HSE06 on r²SCAN geometries run on low-density amorphous InGaZnO₄ (5.53 g/cm³), Ga atom (bonded to 4 O at 1.80 to 1.89 Å) (the lower in coupling of 2 such), defect-free, melt-quenched sample 5 (remark: such values missed their lab check; a learned potential made the glass) finished: C_Q(⁷¹Ga) = 21.5 MHz
r²SCAN+rVV10 run on H-terminated Si(110) (apart from the reaction site), band of the bend of SiH bonded to Ge and two Si (2 modes per cell) at the reacting site before the step SiH2Cl* → SiH* + HCl(g) (at two bonded surface atoms (Ge-SiH2Cl and Ge-H)), slab model with a cell area of 1.3 nm² (remark: not checked against measurements; this method's intensities are noisy on Si and Ge, and weak ones by twofold or more) finished: IR intensity per cell with the field normal to the surface = 1.5 km/mol
r²SCAN-D4//ωB97X-D3(BJ) run on dissociative ionization of gas-phase CBrI₂ by electron impact to give CI₂⁺ + Br + 2e⁻ (remark: not checked against measurements) finished: minimum energy thermochemically required for the reaction at 0 K = 10.54 eV
r²SCAN+rVV10 run on (CH3)2AlCl adsorbed on unterminated RuO₂(110), intact molecule, surface coverage 0.85 nm^-2 (remark: partly dissociated, with a bond stretched by over 18%; the slab's magnetism is unchecked; the slab's magnetism is probably much exaggerated; at best metastable, as a reacted form is lower in r2SCAN+rVV10) finished: shortest bond from adsorbate Cl to surface Ru = 2.36 Å, shortest bond from adsorbate C to surface Ru = 2.25 Å, shortest bond from adsorbate Al to surface O = 1.88 Å, largest change in aluminum-chlorine bond length on adsorption = 0.458 Å, largest change in aluminum-carbon bond length on adsorption = 0.179 Å, largest change in carbon-hydrogen bond length on adsorption = 0.010 Å
transition-state theory on ωB97M-V//r²SCAN+rVV10 run on methylated a-SiO₂ (SiOCH model) with 2.8 Si-CH₃ and 1.4 OH per nm², RuO4 adsorbed on a full inhibitor layer of butanoic acid (bound by nPrCOOH + OH* → C4H7O2* + H2O; 0.7 per nm²), 1.45 nm² periodic slab model (remark: not checked against measurements; one patch of a glass that a learned potential made; the slab may have a lower form; with estimated vibrations) finished: activation energy for molecular desorption from the Arrhenius equation at 250 °C = 0.31 eV, log10 of the molecular desorption rate constant in s⁻¹ at 150 °C = 11.6, log10 of the molecular desorption rate constant in s⁻¹ at 250 °C = 12.4, log10 of the molecular desorption rate constant in s⁻¹ at 350 °C = 12.8
r²SCAN + transition-state theory with r²SCAN vibrations run on Al adatom on Al/Ta-terminated D022 Al3Ta(112), surface reconstruction not considered (remark: this method missed its lab check on pure metals' adatoms; uses lower magnetic states in which it wasn't relaxed) finished: log10 of the defect diffusivity along [111̄] in cm²/s at 300 °C = -3.9, common logarithm of the surface mass-transport product δD (cm³/s) for diffusion along [111̄] in stoichiometric material at 100 °C = -21.1, common logarithm of the surface mass-transport product δD (cm³/s) for diffusion along [111̄] in stoichiometric material at 300 °C = -17.1, common logarithm of the surface mass-transport product δD (cm³/s) for diffusion along [111̄] in stoichiometric material at 400 °C = -16.1
transition-state theory on optB88-vdW//r²SCAN+rVV10 run on amorphous HfO₂ with 6.7×10¹⁴ OH/cm², dichlorobis(cyclopentadienyl)hafnium adsorbed on a full inhibitor layer of butanethiol (bound by BuSH + OH* → C4H9S* + H2O; 3.3 per nm²), less one molecule per cell,, 1.19 nm² periodic slab model (remark: not checked against measurements; one patch of a glass that a learned potential made; with estimated vibrations) finished: activation energy for molecular desorption from the Arrhenius equation at 250 °C = 0.95 eV, log10 of the molecular desorption rate constant in s⁻¹ at 150 °C = 6.3, log10 of the molecular desorption rate constant in s⁻¹ at 250 °C = 8.5, log10 of the molecular desorption rate constant in s⁻¹ at 350 °C = 9.9
PBE0-D3(BJ)//ωB97X-D3(BJ) run on dissociation of gaseous Mo(O₂CH) into Mo and O₂CH (remark: not checked against measurements) finished: D_0 = 3.51 eV
r²SCAN+rVV10 run on amorphous SiBCN with 8 at.% H (Si₂₈B₂₄N₅₄C₈H₁₀ model), reaction B-N + HF → B-F + H-N of one molecule with one B-N bond, one typical site, d(B–N) = 1.51 Å, attacked B bound to 2 N + 1 C, leaving N to 1 B + 2 Si, ∠(attacked–leaving–neighbor) = 124°, 140° (remark: the glass is a bond-switching model; this glass's gap and easiest reactions may be those of defects) finished: zero-point correction ΔE_ZPE for the intact molecule adjacent to the bond before reaction (vs. isolated molecule and pristine glass) = 0.08 eV
LDA run on Ge-doped wurtzite Al₀.₇₅Sc₀.₂₅N with Ge on 18.8% of cation sites and charge-compensating vacancies on 6.25% of cation sites, unstressed, one Al₂₄Sc₁₂Ge₉N₄₈ SQS, uniform polarity inversion across the flat-layer hexagonal state (remark: the same calculation in r2SCAN+rVV10 missed its lab check; real films switch at far lower fields) finished: ideal coercive field from the steepest point of the switching energy profile, forward = 15.5 MV/cm, Ec,int from the path's maximum slope, backward direction = 16.2 MV/cm
LAK on r²SCAN geometries run on amorphous 2:1:1 indium-gallium-zinc oxide, O atom (bonded to 2 In, 1 Ga and 1 Zn at 1.90 to 2.41 Å), defect-free, melt-quenched sample 2 (remark: such values missed their lab check; a learned potential made the glass) finished: NQCC C_Q for ¹⁷O = 2.98 MHz
r²SCAN+rVV10//rev-vdW-DF2 run on H₂* + F* -> HF* + H* step on the Mo(321) slab (remark: not checked against measurements) finished: reaction energy for separately adsorbed reactants and products = 1.14 eV
r²SCAN ΔSCF on r²SCAN+rVV10 geometries run on Ru(0001), with a quarter layer of O in hcp hollows (2×2), Cl atom (in Cl3MoO; bonded to Mo, and to Ru of the surface; one of 2 alike) of reacted MoOCl4 (split into Cl3MoO (on O and Ru) and Cl (on Ru)), coverage 0.99 per nm² (remark: not checked against measurements; other products may be lower) finished: Cl 2p3/2 binding energy shift relative to Cl bonded to Mo in gas-phase MoOCl₄ (work function of the adsorbate-free surface added) = -2.32 eV, initial-state component of the Cl 2p3/2 binding energy shift with respect to Cl bound to Mo in gaseous MoOCl₄, vacuum-referenced by adding the adsorbate-free surface's work function = -0.10 eV, core-hole screening part of the Cl 2p3/2 CLS relative to Cl bonded to Mo in an isolated MoOCl₄ molecule, with the pre-adsorption surface work function added to the binding energy = -2.22 eV
r2SCAN run on AlAs, substitutional vanadium on the aluminum site finished: distance between V and its nearest neighbor As in the +1 charge state = 2.44 Å, off-center distance of the V dopant, charge state +1 = 0.06 Å, distance between V and its nearest neighbor As in the 0 charge state = 2.47 Å, off-center distance of the V dopant, charge state 0 = 0.06 Å, distance between V and its nearest neighbor As in the -1 charge state = 2.50 Å, off-center distance of the V dopant, charge state -1 = 0.08 Å
scalar-relativistic r²SCAN run on an isolated pair of neutral Mg and Ge atoms, lowest electronic state found, the interaction energy over the bare nuclei's repulsion (remark: not checked against measurements) finished: screening function of the repulsive pair potential at 1.1 Å = 0.00828, screening function of the repulsive pair potential at 1.2 Å = 0.00621, screening function of the repulsive pair potential at 1.3 Å = 0.00473, screening function of the repulsive pair potential at 1.4 Å = 0.00361, screening function of the repulsive pair potential at 1.5 Å = 0.00272, screening function of the repulsive pair potential at 1.6 Å = 0.00195
RPBE on rescaled r²SCAN geometries (VASP) run on Al [No. 225], Pt_Al at the (111) intrinsic stacking fault (remark: not checked against measurements) finished: ΔE_seg (site adjacent to the fault plane, nearest position, negative = segregation favored) = 0.054 eV, E_seg at the most stable site near the fault, negative for binding = -0.064 eV
HSE06 on r²SCAN geometries run on InAs [No. 216], 1/2[11̄0](111) slip, shuffle set, 2% biaxial compressive strain in the slip plane (remark: not checked against measurements; the cell has little or no gap) finished: unstable SFE with both in-plane and out-of-plane relaxation = 771 mJ/m²
LAK on r²SCAN geometries run on amorphous 1:1:4 indium-gallium-zinc oxide, O atom (bonded to 1 In, 1 Ga and 1 Zn; 3.12 Å from the defect) at an O vacancy holding one H (charge +1; as H on metal; the missing O was bonded to 1 In and 3 Zn; nearest metals Zn at 1.9 Å, Zn at 1.9 Å, Zn at 1.9 Å, In at 2.4 Å and Zn at 3.4 Å) (remark: such values missed their lab check; a learned potential made the glass) finished: NQCC C_Q for ¹⁷O = 4.76 MHz
r²SCAN + T-matrix and Boltzmann transport run on ZnO, substitutional nitrogen on the oxygen site (NO), defects of charge -1 at 1×10²⁰ cm⁻³, 300 K, single-mode relaxation time approximation, no scattering by free electrons or holes (remark: this method missed its lab check on dopants that give free carriers; the defect's scattering is probably a little low) finished: frequency below which phonons carry 50% of the heat = 2.2 THz, mean free path below which phonons carry 50% of the heat = 110 nm
HSE06 on r²SCAN geometries run on Al₂O₃ [No. 167], 1/3[112̄0](0001) slip, interlayer distance across the slip plane: 0.48 Å (remark: not checked against measurements; the true top may lie between two points) finished: unstable SFE with both in-plane and out-of-plane relaxation = 2537 mJ/m²
r2SCAN run on wurtzite Al0.67Sc0.33N with Zn on 2.08% of the cation sites and Ti on 2.08% of the cation sites, stress-free, one quasi-random Al30Sc16TiZnN48 cell (remark: the same calculation in r2SCAN+rVV10 missed its lab check) finished: thickness coupling coefficient kt² = 20.7 %
r²SCAN-D4//ωB97X-D3(BJ) run on the gas-phase silylation WF6 + Si2H6 → W(SiH3)F5 + SiH3F (remark: not checked against measurements) finished: 298 K activation enthalpy for the singlet channel measured from the separated-reactant asymptote = 188.4 kJ/mol
LDA run on layered hexagonal AlN (constrained planar) with 8.33% of the cations replaced by La in complete columns along the c axis, Al₄₄La₄N₄₈ supercell, cell shape and volume relaxed to zero stress (remark: not checked against measurements) finished: energy referenced to the wurtzite polymorph = 251.1 meV per formula unit
r²SCAN+rVV10//rev-vdW-DF2 run on atomic H adsorbed on Ir(111) precovered with 1.2 (EtCp) per nm², 1.61 nm² cell (remark: the same calculation in rev-vdW-DF2 missed its lab check on clean surfaces) finished: E_form (ref. H₂(g)) = -0.46 eV
optB88-vdW//rev-vdW-DF2 run on SiCl₂F₂ adsorbed on the (111) facet of NiSi₂ with Si as the terminating layer (remark: the same calculation in rev-vdW-DF2 missed its lab check on binding energies) finished: free energy of adsorption with harmonic vibrational contributions at 200 °C and 10 Pa = 0.78 eV, free energy of adsorption with harmonic vibrational contributions at 300 °C and 10 Pa = 1.02 eV, free energy of adsorption with harmonic vibrational contributions at 400 °C and 10 Pa = 1.25 eV
binary-encounter-Bethe (BEB) theory on Hartree-Fock orbitals with an ωB97M-V threshold run on gaseous CHFClBr, name: bromochlorofluoromethane (remark: not checked against measurements) finished: total cross section for ionization by electron impact at 12 eV = 0.140 Å², total cross section for ionization by electron impact at 15 eV = 1.17 Å², total cross section for ionization by electron impact at 20 eV = 3.18 Å², total cross section for ionization by electron impact at 30 eV = 6.16 Å², total cross section for ionization by electron impact at 50 eV = 8.77 Å², total cross section for ionization by electron impact at 70 eV = 9.41 Å²
ωB97M-V//ωB97X-D3(BJ) run on gas-phase dissociation WF6(SMe2) → WF6 + Me2S (remark: not checked against measurements) finished: D_0 = 0.15 eV
r2SCAN run on Ga₅Mg₂ [No. 139], at the r2SCAN equilibrium geometry finished: (ρ₀λ)_a, constant mean free path = 16.6 ×10⁻¹⁶ Ω m², (ρ₀λ)_c, constant mean free path = 29.9 ×10⁻¹⁶ Ω m², ρλ product (constant mean free path, from the direction-averaged conductivity) = 19.5 ×10⁻¹⁶ Ω m²
ωB97M-V//ωB97X-D3(BJ) run on dissociative ionization of gaseous InCl₂(OH₂) by electron impact to give InCl₂ + H₂O⁺ + 2 e⁻ (remark: not checked against measurements) finished: minimum energy thermochemically required for the reaction at 0 K = 13.11 eV
PBEsol (partly with r²SCAN force constants) + T-matrix and Boltzmann transport run on AlN, substitutional lanthanum on the aluminum site (LaAl), uncharged defects, mean over crystal directions (remark: the same calculation in r2SCAN missed its lab check; from a small supercell, whose images affect the defect strongly) finished: critical defect concentration for a 10% drop in κL at room temperature = 1.6e+18 per cm³, critical defect concentration for a 50% drop in κL at room temperature = 3.5e+19 per cm³
ωB97M-V//ωB97X-D3(BJ) run on dissociative attachment process e + AlH₃(NH₃) → H⁻ + AlH₂(NH₃) in the gas phase (remark: not checked against measurements) finished: minimum energy thermochemically required for the reaction at 0 K = 3.07 eV
r²SCAN+rVV10//rev-vdW-DF2 run on the reaction TiBr3* → TiBr2* + Br* on N/Ti-terminated TiN(100) (remark: this method puts whole depositions too far uphill) finished: reaction energy for separately adsorbed reactants and products = 0.48 eV